Simulation summary

tetragonal Heusler FeRh$_2$Sb by HSE06 hybrid DFT => net magnetization 0.89 μB per atom; vs measured: FeRh2Sb (phase not stated): saturation moment per atom = 0.7 μB (77 K, in 7 kOe)